First-principles data

CsRb4P4 in C2/m, #12; r2SCAN+rVV10 shifted to the HSE06 gap; refractive index along c* at a wavelength of 589 nm: 2.04; refractive index n for 589 nm light polarised nearly perpendicular to (010): 2.13; n (λ = 589 nm, E at 5° to a): 2.39
C9H15GdO12 in Cc, #9; r2SCAN+rVV10 shifted to the HSE06 gap; n at 589 nm along the indicatrix axis 21° from the crystallographic c axis: 1.57; n (E ∥ b, λ = 589 nm): 1.91; n (λ = 589 nm, E at 48° to a): 1.91
NaCrHfS4 in P2/m, #10; r2SCAN shifted to the HSE06 gap; refractive index approximately perpendicular to (001) at a wavelength of 589 nm: 2.46; n (λ = 589 nm, E at 4° to a): 3.01; n (E ∥ b, λ = 589 nm): 3.20
Cs3NaMg2Pb2 in Pm, #6; r2SCAN shifted to the HSE06 gap + SOC; n at 589 nm along the indicatrix axis 37° from the crystallographic c axis: 3.01; n (E ∥ b, λ = 589 nm): 2.86; n (λ = 589 nm, E at 25° to a): 2.47
C12H38B4N2O6 in P-1, #2; r2SCAN+rVV10 shifted to the HSE06 gap; n(589 nm) at 46° from the b axis: 1.55; n (λ = 589 nm, E at 29° to a): 1.57; n at 589 nm along the indicatrix axis 25° from the crystallographic c axis: 1.59
TlCuScBr6 in C2, #5; r2SCAN+rVV10 shifted to the HSE06 gap; n at 589 nm along the indicatrix axis 22° from the crystallographic c axis: 1.70; n (E ∥ b, λ = 589 nm): 1.89; n (λ = 589 nm, E at 20° to a): 2.10
Sn2GeBr6 in P-3m1, #164; r2SCAN+rVV10 shifted to the HSE06 gap; refractive index at 589 nm (E ⊥ c): 2.52; n (E ∥ c, λ = 589 nm): 2.45
ZrS2 in R-3m, #166; r2SCAN+rVV10 shifted to the HSE06 gap; refractive index at 589 nm (E ⊥ c): 3.41; n (E ∥ c, λ = 589 nm): 2.79 [experiment: ZrS2 (P-3m1): refractive index = 3.14 (in the basal plane), refractive index = 1.74 (along c)]
Rb4CoO4 in P-1, #2; r2SCAN+U shifted to the HSE06 gap; n at 589 nm along the indicatrix axis 22° from the crystallographic c axis: 1.83; n (λ = 589 nm, E at 22° to a): 1.84; n(589 nm) at 45° from the b axis: 1.87
C2H2KN5O2 in P21/c; r2SCAN+rVV10 shifted to the HSE06 gap; 589 nm index of refraction with vibration direction approximately normal to (100): 1.62; n (E ∥ b, λ = 589 nm): 1.67; n at 589 nm along the indicatrix axis 9° from the crystallographic c axis: 1.83
Rb3PaPu3Se8 in R-3m, #166; r2SCAN+rVV10 shifted to the HSE06 gap; refractive index at 589 nm (E ⊥ c): 2.75; n (E ∥ c, λ = 589 nm): 2.13
C12H12Cl4CuN2 in P-1, #2; r2SCAN+rVV10 shifted to the HSE06 gap; n (λ = 589 nm, E at 32° to a): 1.65; n at 589 nm along the indicatrix axis 24° from the crystallographic c axis: 2.04; n(589 nm) at 28° from the b axis: 2.39
Sr6SbAs2P in P2_1/c, #14; r2SCAN+rVV10 shifted to the HSE06 gap; n at 589 nm along the indicatrix axis 26° from the crystallographic c axis: 3.38; n (λ = 589 nm, E at 60° to a): 3.60; n (E ∥ b, λ = 589 nm): 3.82
Bi3ScS6 in P2_1/m, #11; r2SCAN+rVV10 shifted to the HSE06 gap; n (E ∥ b, λ = 589 nm): 3.75; n (λ = 589 nm, E at 50° to a): 3.79; n at 589 nm along the indicatrix axis 37° from the crystallographic c axis: 4.06
Np(BH4)4 in P42/nmc; r2SCAN+rVV10 shifted to the HSE06 gap; refractive index at 589 nm (E ⊥ c): 1.63; n (E ∥ c, λ = 589 nm): 1.64
Cu2VO5 in Pnnm, #58; r2SCAN shifted to the HSE06 gap; index of refraction for a-polarized light (589 nm): 3.59; n (E ∥ b, λ = 589 nm): 2.69; n (E ∥ c, λ = 589 nm): 3.77